Computed values

crystal; space group; theory; result
Tl2Ag2UTe4; C2/m; r2SCAN+rVV10; "thallium electric field gradient (Vzz) 4.06 ×10²¹ V/m²; ηQ(Tl) 0.57; silver electric field gradient (Vzz) -0.93 ×10²¹ V/m²; ηQ(Ag) 0.62"
trigonal Ca2MgZn6; P-3m1, No. 164; r²SCAN; "calcium electric field gradient (Vzz) 0.15 ×10²¹ V/m²; ηQ(Ca) 0.00; magnitude of the Ca quadrupole coupling constant 0.150 MHz; frequency of the uppermost Ca NQR line 0.032 MHz; magnesium electric field gradient (Vzz) 0.09 ×10²¹ V/m²; ηQ(Mg) 0.00"
Sr2Pt3Zn5; Ibam; r²SCAN; "strontium electric field gradient (Vzz) 2.34 ×10²¹ V/m²; ηQ(Sr) 0.27; magnitude of the Sr quadrupole coupling constant 17.3 MHz; frequency of the uppermost Sr NQR line 2.86 MHz"
orthorhombic Sr2SnTe3; Immm, No. 71; r2SCAN+rVV10; "strontium electric field gradient (Vzz) -0.89 ×10²¹ V/m²; ηQ(Sr) 0.39; magnitude of the Sr quadrupole coupling constant 6.59 MHz; frequency of the uppermost Sr NQR line 1.09 MHz; tin electric field gradient (Vzz) 1.03 ×10²¹ V/m²; ηQ(Sn) 0.60"
monoclinic TlCrBr4; C2/c, No. 15; r2SCAN+U+rVV10; "thallium electric field gradient (Vzz) -9.52 ×10²¹ V/m²; ηQ(Tl) 0.12; chromium electric field gradient (Vzz) 1.11 ×10²¹ V/m²; ηQ(Cr) 0.25; magnitude of the Cr quadrupole coupling constant 4.03 MHz; frequency of the uppermost Cr NQR line 2.04 MHz"
tetragonal SmCuGa3; I4mm, No. 107; r²SCAN; "copper electric field gradient (Vzz) -0.59 ×10²¹ V/m²; ηQ(Cu) 0.00; magnitude of the Cu quadrupole coupling constant 3.12 MHz; frequency of the uppermost Cu NQR line 1.56 MHz"
K3Ta2AsSe11; Cc; r2SCAN+rVV10; "arsenic electric field gradient (Vzz) -17.1 ×10²¹ V/m²; ηQ(As) 0.57; magnitude of the As quadrupole coupling constant 128 MHz; frequency of the uppermost As NQR line 67.6 MHz"
rhombohedral Y2BiAs; R-3m, No. 166; r2SCAN+rVV10; "yttrium electric field gradient (Vzz) 0.10 ×10²¹ V/m²; ηQ(Y) 0.00; bismuth electric field gradient (Vzz) -1.51 ×10²¹ V/m²; ηQ(Bi) 0.00; magnitude of the Bi quadrupole coupling constant 15.4 MHz; frequency of the uppermost Bi NQR line 2.57 MHz"
triclinic C18H28CoF6O6; P-1, No. 2; r2SCAN+rVV10; "cobalt electric field gradient (Vzz) 13.4 ×10²¹ V/m²; ηQ(Co) 0.36; magnitude of the Co quadrupole coupling constant 136 MHz; frequency of the uppermost Co NQR line 28.8 MHz"
monoclinic La2RuAgGa; P21/m, No. 11; r²SCAN; "ruthenium electric field gradient (Vzz) -13.6 ×10²¹ V/m²; ηQ(Ru) 0.21; magnitude of the Ru quadrupole coupling constant 151 MHz; frequency of the uppermost Ru NQR line 44.9 MHz; silver electric field gradient (Vzz) 7.38 ×10²¹ V/m²; ηQ(Ag) 0.02"
tetragonal BaErMn2O5; P4/nmm, No. 129; r2SCAN+U; "barium electric field gradient (Vzz) 11.8 ×10²¹ V/m²; ηQ(Ba) 0.00; magnitude of the Ba quadrupole coupling constant 67.3 MHz; frequency of the uppermost Ba NQR line 33.7 MHz"
hexagonal CaMg14Hf; P-6m2, No. 187; r²SCAN; "calcium electric field gradient (Vzz) 1.99 ×10²¹ V/m²; ηQ(Ca) 0.00; magnitude of the Ca quadrupole coupling constant 1.96 MHz; frequency of the uppermost Ca NQR line 0.420 MHz; hafnium electric field gradient (Vzz) 6.64 ×10²¹ V/m²; ηQ(Hf) 0.00"
CsRbHI3; Cmcm; r2SCAN+rVV10; "cesium electric field gradient (Vzz) 4.74 ×10²¹ V/m²; ηQ(Cs) 0.65; magnitude of the Cs quadrupole coupling constant 0.393 MHz; frequency of the uppermost Cs NQR line 0.080 MHz; rubidium electric field gradient (Vzz) -5.28 ×10²¹ V/m²; ηQ(Rb) 0.17"
monoclinic Nb2Rh2Pd; C2/m, No. 12; r²SCAN; "palladium electric field gradient (Vzz) -5.94 ×10²¹ V/m²; ηQ(Pd) 1; magnitude of the Pd quadrupole coupling constant 94.8 MHz; frequency of the uppermost Pd NQR line 25.1 MHz"
BaRh3Ga2; P6/mmm; r²SCAN; "barium electric field gradient (Vzz) 13.6 ×10²¹ V/m²; ηQ(Ba) 0.00; magnitude of the Ba quadrupole coupling constant 77.3 MHz; frequency of the uppermost Ba NQR line 38.7 MHz; rhodium electric field gradient (Vzz) -6.72 ×10²¹ V/m²; ηQ(Rh) 0.71"
Y2MgS4; Pnma; r²SCAN; "magnesium electric field gradient (Vzz) -0.88 ×10²¹ V/m²; ηQ(Mg) 0.51; magnitude of the Mg quadrupole coupling constant 4.23 MHz; frequency of the uppermost Mg NQR line 1.21 MHz"